rev-vdW-DF2 gives Ru(PF3)5 adsorbed on Ru(0001) precovered with 5.0 O per nm² (1.59 nm² cell) a net QTAIM charge on the adsorbate of -0.04 e, an adsorbate-induced work function change of -0.23 eV and a highest harmonic wavenumber of the adsorbate of 908 cm⁻¹. rev-vdW-DF2 gives atomic I adsorbed on Al-terminated Al3Ta(110) precovered with 6.5 I per nm² (1.4 nm² surface supercell) (remark: the layer rearranges into a higher form than its reference, and a lower one may exist; an adsorbed state may be short-lived; the layer has a lower arrangement that the search missed) a net QTAIM charge on the adsorbate of -0.57 e, an adsorbate-induced work function change of -0.09 eV and a highest harmonic wavenumber of the adsorbate of 107 cm⁻¹. rev-vdW-DF2 gives CO-precovered Mo(110) (10.7 CO per nm²) with adsorbed (CH3)2NNH2 (1.12 nm² surface supercell) a net QTAIM charge on the adsorbate of 0.23 e, an adsorbate-induced work function change of -0.79 eV and a highest harmonic wavenumber of the adsorbate of 3342 cm⁻¹. rev-vdW-DF2 predicts that AlI adsorbed on the O-precovered (8.9 nm⁻²), Al/Rh-terminated RhAl(110) surface (1.01 nm² surface supercell) (remark: the surface itself rearranges; may include a further rebuilding of the surface) has a net QTAIM charge on the adsorbate of 1.71 e, an adsorbate-induced work function change of 0.09 eV and a highest harmonic wavenumber of the adsorbate of 507 cm⁻¹. r²SCAN+rVV10 gives CoCp(CO)2 adsorbed on GaN(0001), with OH on three in four of the top Ga atoms and H2O on the rest (molecular adsorption, coverage 0.95 nm⁻²) (remark: the slab has an unscreened polarization field; the surface is metastable, as it has a lower form) a net atoms-in-molecules (Bader) charge on the adsorbate of 0.02 e and a ΔE_vac on adsorption of -0.47 eV. r²SCAN+rVV10 predicts that pyrrole adsorbed on bare monoclinic HfO2(-111) (molecular adsorption, coverage 0.76 nm⁻²) has a net atoms-in-molecules (Bader) charge on the adsorbate of 0.06 e and a ΔE_vac on adsorption of -0.32 eV. rev-vdW-DF2 predicts that Pt(CO) adsorbed on Si-terminated PtSi(011) (axes b < a < c) with 5.1 Cl per nm² adsorbed beforehand (1.58 nm² surface supercell) (remark: the surface itself rearranges) has a net QTAIM charge on the adsorbate of -0.52 e, an adsorbate-induced work function change of 0.09 eV and a highest harmonic wavenumber of the adsorbate of 2031 cm⁻¹. rev-vdW-DF2 predicts that SiH3SiH2 adsorbed on Si-terminated tetragonal MoSi2(112) precovered with 3.6 (Cp) per nm² (1.65 nm² cell) (remark: the search may have missed a lower arrangement of the layer) has a net QTAIM charge on the adsorbate of -0.02 e, an adsorbate-induced work function change of 0.08 eV and a highest harmonic wavenumber of the adsorbate of 2238 cm⁻¹. rev-vdW-DF2 gives N2* on hfac-precovered Rh(111) (1.3 hfac/nm²) (1.57 nm² cell, hfac: hexafluoroacetylacetonate) a net QTAIM charge on the adsorbate of -0.12 e, an adsorbate-induced work function change of -0.01 eV and a highest harmonic wavenumber of the adsorbate of 2183 cm⁻¹. rev-vdW-DF2 gives Co(Me-amd)2 adsorbed on Si-terminated CoSi2(111) precovered with 5.4 CH3 per nm² (1.49 nm² cell, Me-amd: N,N'-dimethylacetamidinate) (remark: the surface itself rearranges; an adsorbed state may be short-lived) a net QTAIM charge on the adsorbate of -1.23 e, an adsorbate-induced work function change of -1.06 eV and a highest harmonic wavenumber of the adsorbate of 3092 cm⁻¹. r²SCAN+rVV10 predicts that SiMe4 adsorbed on hydroxylated bixbyite In2O3(111), with 3.4 bridging OH per nm² (molecular adsorption, coverage 0.56 nm⁻²) has a net atoms-in-molecules (Bader) charge on the adsorbate of 0.00 e and a ΔE_vac on adsorption of -0.02 eV. rev-vdW-DF2 predicts that Hf(CH3O)(MeCp)2 adsorbed on Si-terminated HfSi(210) (axes b < c < a) has a net QTAIM charge on the adsorbate of 0.10 e, a ΔΦ (after minus before adsorption) at one adsorbate per 2.14 nm² of -0.88 eV and a highest harmonic wavenumber of the adsorbate of 3154 cm⁻¹.